First-principles data

## hydroxylated m-ZrO$_{2}$(-111) slab with 4.5 bridge-bonded OH per nm² of surface, surface O atom (bonded to 3 Zr, and to Ga of the adsorbate; 1.0 Å below the adsorbate-free surface's top heavy atom) beside the adsorbed product of the step O-H* + GaMe3 → O-GaMe2* + CH4, θ = 0.75 nm⁻²
HSE06 ΔSCF on r2SCAN+rVV10 geometries results
remark: its lab check passed, but had no case like this; the product may have lower forms
E$_{B}$(O 1s) (adsorbate-free surface E$_{vac}$ = 0, calibrated to one experimental line): 534.64 eV
O 1s binding energy shift relative to the substrate peak: 0.00 eV

## HfO2 (Pca21), polar orthorhombic structure, axes b < c < a, in shear on (001) along [100], other stresses relaxed
r2SCAN meta-GGA results
lowest Christoffel eigenvalue ρv² over all propagation directions at 7% shear strain: 21.6 GPa

## H transfer to the surface (Si$_{3}$H$_{8}$* → SiH$_{3}$SiHSiH$_{3}$* + H*) on the Si-terminated (112) slab of tetragonal WSi$_{2}$ with a preadsorbed Br layer of 6.4 atoms nm⁻², slab cell with a surface area of 1.24 nm²
harmonic transition-state theory on r2SCAN+rVV10//rev-vdW-DF2 results
remark: the same calculation in rev-vdW-DF2 missed its lab check on clean surfaces' barriers; the layer has a lower arrangement that the search missed; the surface itself rearranges; the layer rearranges into a higher form than its reference, and a lower one may exist
log10 of the reactive sticking coefficient at 300 °C, neglecting site blocking by the layer: -10.1

## interstitial C near the interface of nitrided SiO2 on the polar faces of 4H-SiC, 0.6 Å into the amorphous SiO2 from interface 2, the C face, (000-1), of 4H-SiC against nitrided SiO2, bonded to 2 C at charge +2, bonded to 1 C + 3 Si at charge -2
HSE06 hybrid DFT results
remark: one site in one model; one charge is only metastable; includes a wider rearrangement of the stack; its rebonding leaves an atom further out short of a bond; the defect moves or rebonds away from this site; not converged with the cell's size; its depth differs with its charge; this method missed its lab check; includes rebonding
optical transition level for charge -1 → 0 above E$_{V}$ of 4H-SiC: 2.10 eV
E$_{relax}$ after vertical transition (-1 → 0): 1.84 eV
mass-weighted displacement ΔQ between charge states 0 and -1: 18.6 amu^½ Å

## zinc-blende ZnSe, Se-on-Zn antisite (SeZn), spin magnetic moments of 0 and 1 μB in charge states +2 and +1, respectively
DD-r2SCAN + one-dimensional multiphonon theory with HSE06 coupling results
remark: a lower electronic state was found; the carrier changes its orbital on the way; from an extrapolated curve; other routes probably dominate; such values missed their lab check badly, and real capture can be far faster
electron capture cross-section σ$_{n}$ at 300 K via direct multiphonon emission, defect charge q = +2 before capture: 3.4e-22 cm²

## zircon (ZrSiO$_{4}$), N–N defect pair (NO–NO), charge -1, spin 1/2, about C1 symmetry, nucleus: Si with 3 O at 1.62 to 1.63 Å and 1 N at 1.71 Å, 1.71 Å from the atom with the most spin
PBEsol on HSE06 geometries results
remark: this charge is never the stable one
integrated spin magnetization in the atom's Voronoi volume: 0.013 electrons

## the reactant complex of the gas-phase protolysis NiCp2 + CH3SH → Ni(CH3S)Cp + CpH, triplet
r2SCAN-D4//ωB97X-D3(BJ) results
remark: not checked against measurements
enthalpy at 298 K with respect to the infinitely separated reactants: -9.4 kJ/mol

## transition state for gas-phase ligand exchange between Mo(CH$_{3}$)$_{2}$F$_{4}$ and Al(CH$_{3}$)$_{3}$ to give Mo(CH$_{3}$)$_{3}$F$_{3}$ and Al(CH$_{3}$)$_{2}$F, reaction path with 2S+1 = 1
ωB97X-D3(BJ) results
d(Mo–F) of the breaking bond: 2.01 Å
bond order (Mayer) of the Mo–F bond undergoing cleavage: 0.48
d(Al–C) of the breaking bond: 2.02 Å
bond order (Mayer) of the Al–C bond undergoing cleavage: 0.85
length of the developing molybdenum–carbon bond: 3.14 Å
Mayer bond order of the forming Mo-C bond: 0.23

## sinoite (disilicon dinitride oxide), F–N defect pair (FO–NO), lowest-energy structure taken separately for each charge
DD-r2SCAN results
remark: the supercell may bias an open shell's anisotropy; not checked against measurements
algebraically smallest eigenvalue of P$_{ij}$, the elastic dipole tensor, in the +1 charge state with E$_{F}$ at the valence-band edge (positive if the crystal expands): -0.9 eV
middle eigenvalue of the elastic dipole tensor, charge state +1, E$_{F}$ at the valence band maximum (positive for lattice expansion): 0.8 eV
highest elastic dipole principal value for the defect with charge +1, Fermi level at the top of the valence band (expansion positive): 4.2 eV

## the reaction SiI2OCH(CH3)2* → SiIOCH(CH3)2* + I* on Si/Ti-terminated Ti5Si3(0001)
optB88-vdW//rev-vdW-DF2 results
remark: the same calculation in rev-vdW-DF2 missed its lab check; the program warned about an electronic state; the barrier may be far too high, as the path may not begin at the reactant's lowest pose
transition-state energy relative to the adsorbed reactant: 0.63 eV

## amorphous Ga-Zn-O with Ga:Zn = 1:5, Zn atom (bonded to 4 O; 3.37 Å from the defect) at an O vacancy (charge 0; the missing O was bonded to 2 Ga and 1 Zn; nearest metals Ga at 1.6 Å, Ga at 1.8 Å, Zn at 2.5 Å, Zn at 3.0 Å and Zn at 3.4 Å)
r2SCAN meta-GGA results
remark: such values missed their lab check; a learned potential made the glass
⁶⁷Zn quadrupole coupling C_Q (eQV_zz/h): 21.2 MHz
quadrupolar asymmetry: 0.37

## gaseous SiMe2(OH), name: hydroxodimethylsilicon
G0W0@ωB97X-D3(BJ)//ωB97X-D3(BJ) results
remark: not checked against measurements
binding energy of occupied level 13 counted down from the HOMO, degenerate levels counted once: 22.3 eV
binding energy of occupied level 14 counted down from the HOMO, degenerate levels counted once: 22.9 eV
binding energy of occupied level 15 counted down from the HOMO, degenerate levels counted once: 31.1 eV

## a (110) superlattice of perovskite SrTiO3 and SrHfO3, 3 and 1 cation planes in turn, stress-free, space group P21
r2SCAN+rVV10 results
remark: not checked against measurements
effective co-ordination number of titanium: 5.7
largest Ti displacement magnitude u$_{max}$ from ideal positions: 0.17 Å
avg. bond distance for Hf: 2.048 Å
shortest Hf–ligand distance: 2.017 Å
effective co-ordination number of hafnium: 6
largest Hf displacement magnitude u$_{max}$ from ideal positions: 0.03 Å

## α-cristobalite SiO$_{2}$(101) with 4.9 NH$_{2}$ per 100 Å², etch step (*O)2Si(OH)2 + H2O(g) + H2O(g) → (*O)Si(OH)3 + *OH + H2O(g) (H2O breaking the Si-O back bond, with a second H2O as the proton's relay; once the site has reacted with 1 H2O), A$_{cell}$ = 1.63 nm²
r2SCAN+rVV10 results
remark: this method missed its lab check on barriers; a higher saddle may lie on the way; a lower path may exist; the surface is metastable, as it has a lower form
forward barrier from the adsorbed state: 1.01 eV
energy of the transition state with respect to the infinitely separated reactants: -0.21 eV
ΔE‡_rev (adsorbed products → TS): 0.50 eV

## the reaction MoH2Cp2* → MoHCp2* + H* on Mo(110) precovered with 1.7 (Cp) per nm², 1.75 nm² cell
r2SCAN+rVV10//rev-vdW-DF2 results
remark: the same calculation in rev-vdW-DF2 missed its lab check on clean surfaces' barriers; an adsorbate's ring lies on the surface, and has nearly left its metal
transition-state energy relative to the adsorbed reactant: 0.22 eV

## N dangling bond plus added H (two Si back-bonds) near the Si$_{3}$N$_{4}$/Al$_{0.25}$Ga$_{0.75}$N polar-face interfaces, 2.6 Å deep in a-Si$_{3}$N$_{4}$ on N-face Al$_{0.25}$Ga$_{0.75}$N (000-1), interface 2
r2SCAN meta-GGA results
remark: one site in one model; a lower structure may be missing; a form with H as a separate proton is probably lower; not checked against measurements
E$_{bind}$ of H (isolated-atom reference, positive = stable against loss of the atom), same charge 0 with and without the atom: 4.10 eV
energy released on binding a free H atom when E$_{F}$ lies at the top of the Al$_{0.25}$Ga$_{0.75}$N valence band: 2.74 eV

## diamond (carbon), substitutional Ti atom (TiC), charge +1, spin 1/2, about C1 symmetry, nucleus: C with 4 C at 1.48 to 1.57 Å, 2.68 Å from the atom with the most spin
PBEsol on HSE06 geometries results
¹³C isotropic hyperfine parameter a$_{iso}$: 6.77 MHz
¹³C anisotropic hyperfine parameter b (A∥ = a + 2b): 0.51 MHz
integrated spin magnetization in the atom's Voronoi volume: 0.004 electrons

## the reaction Ru(CO)4* → Ru(CO)3* + CO* on Ru/Si-terminated CsCl-type RuSi(110) precovered with 5.1 Cl per nm², 0.97 nm² cell
r2SCAN+rVV10//rev-vdW-DF2 results
remark: the same calculation in rev-vdW-DF2 missed its lab check on clean surfaces' barriers; the layer rearranges into a higher form than its reference, and a lower one may exist; the barrier may be too high, as the path starts above the reactants' lowest state; the saddle has no imaginary mode on a rigid slab
transition-state energy relative to the adsorbed reactant: 0.79 eV

## aqueous cleavage of the Si-C bond of Si(OH)2F-CH2SiH3 (a cluster model of SiC or SiCO) by HF with H3O⁺, microsolvated by 3 additional H2O, c(preassociated etchant) = 1 mol/L, associative path
r2SCAN-D4/SMD//B3LYP-D4 results
remark: this method missed its lab check
Δ‡G at 25 °C (greatest increase from the reactants or any preceding local minimum): 138.0 kJ/mol
log10 k (Eyring, per bond, k in s⁻¹, 25 °C, 1 M preassociated etchant): -11.4

## wurtzite AlN (P63mc), S on N's site next to S on N's site, in its lowest form at each charge
r2SCAN meta-GGA results
remark: not checked against measurements
relaxation volume ΔV$_{rel}$ of the 0 charge state: 28.7 Å³
biaxial strain coefficient of the formation energy, (001) plane, tensile strain positive, charge state q = 0: -468 meV/%
minimum ∂E$_{form}$/∂ε over orientations, uniaxial tension along [100] with lateral relaxation, charge state 0: -204 meV/%
maximum ∂E$_{form}$/∂ε over orientations, uniaxial tension along [100] with lateral relaxation, charge state 0: -136 meV/%

## amorphous In-Zn oxide (In:Zn = 1:3), O atom (bonded to 1 In and 3 Zn; 3.04 Å from the defect) at an O vacancy (charge +2; the missing O was bonded to 2 In and 2 Zn; nearest metals Zn at 2.3 Å, Zn at 2.4 Å, In at 2.5 Å, In at 2.6 Å and Zn at 2.9 Å)
r2SCAN meta-GGA results
remark: not checked against measurements; a learned potential made the glass; without the cell's charged background, about 0.2 eV higher per unit of positive charge; with the core hole its sign may differ
initial-state O 1s binding energy relative to the average for oxygen in the defect-free film: 0.74 eV
initial-state O 1s core-level binding energy shift relative to the same atom in the defect-free structure: 0.32 eV

## aqueous [Ir(C$_{3}$H$_{4}$N$_{2}$)(H$_{2}$O)$_{5}$]³⁺ ion, octahedral, singlet, ligand bound by 1 ring N, protonated at ring N; ligand, in any protonation state: imidazole
B3LYP-D4/C-PCM with no outer waters results
largest harmonic wavenumber: 3768 cm-1

## a 4-atom Sn cluster on 4H-SiC(0001), with one H on each top Si atom, unreacted with the surface
HSE06+D3(BJ)//r2SCAN+rVV10 results
remark: the same calculation in r2SCAN+rVV10 missed its lab check
energy of the non-flat (heaped or upright) geometry referenced to the flat-lying geometry: 0.42 eV

## (2×1) Si$_{0.5}$Ge$_{0.5}$(100) with one chlorine atom chemisorbed on each atom of the surface dimers, etch step (*Si)GeCl3 → *SiCl + GeCl2(g) (GeCl2 leaving; once the site has reacted with 2 Cl2), at the Ge that starts bonded to Cl at 2.18, Cl at 2.18, Cl at 2.20, Cl at 2.77 and Si at 2.53 Å, whose 2.18 Å bond breaks, whose 2.53 Å bond breaks, 1.22 nm² cell
RPBE//r2SCAN+rVV10 results
remark: r2SCAN+rVV10 missed its lab check on barriers; a lower path may exist; includes the strain of a crowded layer; may include the relief of strain in an etched pit; one random arrangement of the alloy; other bonds change too
ΔE‡_rev (adsorbed products → TS): 1.89 eV